With r2SCAN's bands with HSE06's correction to the gap (without spin-orbit coupling), we obtain for Ba2ZnAs2 in #72 (temperature: 300, doping: 20) a calculated signed gap of the bands employed (below zero for overlapping bands) of 1.18 eV.